First-principles data

At the PET-MAD-S 1.6 (machine-learned potential) level, the gallium aluminum phosphide GaAl₇P₈ in #6 (uniaxial [010] strain of +2%, laterally clamped) shows a strain energy Es of 3.796 meV/atom and a longitudinal stress in uniaxial tension (+) or compression (−) of 2.902 GPa. At the B3LYP level, the yttrium indium aluminum nitride YInAlN₃ in #156 ((0001) plane strained biaxially by -1%) shows a theoretical minimum direct band gap of 3.455 eV. According to PBEsol, a 2D sheet of tin indium telluride SnIn₂Te₄ has a N(E) within ~0.2 eV of EF of 0.255 states/eV per atom. At the rev-vdW-DF2 level, Sc2Ge2Te5 in P-3m1 (P-3m1 order with 43% unlike pairs) (remark: doubtful) shows a N(E) within ~0.4 eV of EF of 0.202 states/eV per atom.